Computed values

When a neutral C vacancy in Zr5TaC2N4 in P-6m2, #187 (48-atom supercell) is calculated with r2SCAN, the density of states within about 0.4 eV of the Fermi level is 0.259 states/eV per atom. We ran LDA on a Pb substitutional on Ir in Sr4IrO6 in R-3c, #167 (1 in every 4 substituted) and found that its net spin moment of the cell is 3 μB and its largest spin moment on one atom is 0.663 μB. When Nb2Mo2CN3 in P2/m is calculated with PET-MAD-S 1.6 (machine-learned potential), the volume is 10.5 Å³/atom. We ran PBEsol on the (110) facet of Mg4Cu5Zn in P4/mmm, #123 (d_slab = 4.4 Å) and found that its surface energy is 1.02 J/m2.